DFT results

Crystal & Symmetry & Case & Theory & Remark & Result \\
\hline
MnCoNi6 & P4/mmm & -0.5% uniaxial strain along [001] & GGA-PBE & - & total magnetic moment per atom 1.13 μ_B/atom \\
Pb6S5Se & P-6m2 & - & LAK & doubtful: it includes the strain energy of another functional's geometry & ΔH$_f$ -0.68 eV/atom \\
GeSiCSn & P3m1, no. 156 & - & GGA-PBE & - & cell volume per atom 18.5 Å³/atom \\
ordered Si$_{0.5}$Sn$_{0.5}$ & C2/m, no. 12 & - & r²SCAN & - & bulk modulus K 64 GPa \\
Ga2TeSe & R3m & - & PET-OMat-S+D3(BJ) (machine-learned potential) & - & cell volume per atom 27.0 Å³/atom \\
CuAu-ordered In$_{0.5}$Ga$_{0.5}$Sb & - & +1% equibiaxial strain in (001) & CHGNet 0.3.0 (machine-learned potential) & - & cell volume per atom 33.3 Å³/atom \\
ScNbZr2H6 & Amm2 & at 1.5 GPa & rVV10 & - & cell volume per atom 10.3 Å³/atom \\
CdZnO2 & P-4m2 & +1.2% biaxial strain in the (001) plane & GGA-PBEsol & - & strain perpendicular to the (001) plane -1.918 % \\